diamond cubic Si (Fd-3m, no. 227), gallium-vacancy pair (GaSi–VSi), μ_tot(q = +1) = 0 μB, μ_tot(q = 0) = 1 μB by HISS + one-dimensional multiphonon theory with HSE06 coupling (remark: the carrier changes its orbital on the way; such values missed their lab check badly, and real capture can be far faster) → direct multiphonon hole capture cross-section at 300 K, charge state 0 3e-15 cm²
gaseous FeBr(CO)2⁺, cation of: bromodicarbonyliron by ωB97M-V//ωB97X-D3(BJ) → spin multiplicity of the ground state 5
Mg/Hf co-substituted wurtzite AlN with cation-site fractions of 8.33% Mg and 8.33% Hf, (0001) film, +3% epitaxial strain, one Al40Mg4Hf4N48 SQS supercell by GGA-PBEsol (remark: the same calculation in HSE06 missed its lab check) → calculated electronic band gap (counting any defect levels) 2.6 eV
F/a-Al2O3 at 7.2 F atoms nm⁻², F atom (bonded to Mo; F-Mo 1.82 Å; one of 4 alike) of intact adsorbed MoF6, adsorbed at an areal density of 0.90/nm² by PBEsol ΔSCF on r2SCAN+rVV10 geometries (remark: its lab check passed, but had no case like this; one small patch, and a learned potential made the glass; the surface is metastable, as it has a lower form; at best metastable, as a reacted form is lower; less sure, as electrons probably drifted into a level that the hole pulls down) → F 1s BE (vs. E_vac of the adsorbate-free surface, one-point calibration to experiment) 692.86 eV
α-quartz SiO2 (P3221), B on Si's site next to Hf on Si's site, charge -1 by r²SCAN (remark: such values missed their lab check) → O 1s binding energy shift relative to defect-free bulk in the initial-state approximation (single atom 4.2 Å from the defect centre) -0.88 eV, Si 2p binding energy shift relative to defect-free bulk in the initial-state approximation (single atom 4.7 Å from the defect centre) -0.84 eV
W_Zr defect in a free-standing 1T-ZrS2 monolayer by HSE (remark: such sites, shapes and spins missed their lab check) → total spin magnetization for charge state +2 0.0 μB, nearest-neighbour W–S distance in charge state +2 2.27 Å, q_Bader(W), charge state +2 2.03 e, total spin magnetization for charge state +1 1 μB, total spin magnetization for charge state 0 2 μB, nearest-neighbour W–S distance in charge state 0 2.45 Å
monoclinic ZrO2 (P21/c), N on O's site, on the 4e site with 3 Zr + 1 O neighbours at a mean 2.21 Å by G0W0@r2SCAN + r2SCAN relaxation energies (remark: a charge may not be stable; the host's gap may be too narrow; not converged with the cell's size; not checked against measurements) → (3+/2+) charge transition level above the VBM 1.66 eV
Ge-I, hydrogen-oxygen pair (H_i–O_i), at the measured lattice, charge +1, C2 symmetry, local vibrational mode: the highest of 5, mainly a stretch of O-H by HSE → harmonic frequency calculated in the 64-atom host supercell with one k-point 3560 1/cm
gaseous MoCl3(NEtMe)⁺, doublet, cation of: trichloro(ethylmethylamido)molybdenum by ωB97X-D3(BJ) → Hirshfeld partial charge on molybdenum 0.76 e, lowest Cl Hirshfeld atomic charge -0.05 e, maximum Hirshfeld partial charge among the Cl atoms -0.01 e, Hirshfeld charge of the ethylmethylamido group 0.35 e, net Hirshfeld spin population at the Mo site 0.83, minimum Cl atomic spin population (Hirshfeld) 0.06
the reaction RuH2(PF3)3* → RuH(PF3)3* + H* on Ru(0001) by rev-vdW-DF2 → Ru-H bond length in the transition state (breaking bond) 2.34 Å, rigid-slab imaginary frequency at the first-order saddle point, given as a positive number 485 1/cm, Q_ads^TS (Bader, net) -0.43 e, change in forward activation energy on including zero-point energy 0.01 eV
HfO2(001) (monoclinic, clean surface), surface O atom (bonded to Hf, and to O of the adsorbate; 0.7 Å above the adsorbate-free surface's top heavy atom) beside reacted O3 (split into O2 (on Hf) and O (on Hf and O)), adsorbed at an areal density of 0.95/nm² by PBEsol ΔSCF on r2SCAN+rVV10 geometries (remark: its lab check passed, but had no case like this; the surface is metastable, as it has a lower form; other products may be lower; less sure, as electrons probably drifted into a level that the hole pulls down) → O 1s BE (vs. E_vac of the adsorbate-free surface, one-point calibration to experiment) 538.46 eV, ΔBE(O 1s) vs. the substrate peak 2.28 eV
the gas-phase reaction AlCl2(StBu) → AlCl2 + StBu by PBE0-D3(BJ) (remark: not checked against measurements) → bond dissociation enthalpy at 298 K 361.1 kJ mol⁻¹, reaction entropy at 298 K and 1 bar 182 J/(mol K)